First-principles data

NaScSi2O6 (space group C2/c), holes by HSE06+SOC → Seebeck coefficient at 600 K (doping 1e+18 per cm³) 724 μV/K, Seebeck coefficient at 600 K (doping 1e+19 per cm³) 526 μV/K, Seebeck coefficient at 600 K (doping 1e+20 per cm³) 332 μV/K, Seebeck coefficient at 600 K (doping 1e+21 per cm³) 164 μV/K
La3ONSe2 (space group C2/m), at 300 K by r2SCAN → median speed (heat carriers along the worst direction) 1.3 km/s, median lifetime (heat carriers along the worst direction) 13 ps
AuO (space group P2<sub>1</sub>/c) by r2SCAN → electronic permittivity 11.3, ionic permittivity 1.07, refractive index 3.35, birefringence 0.971, reflectance below the gap 0.292, electronic polarisability 5.45 Å³ per formula unit
Cs<sub>7</sub>Cd<sub>3</sub>Br<sub>13</sub> (space group I4/mcm) by r²SCAN+rVV10 → isochoric specific heat at 298 K 0.245 J/(g K)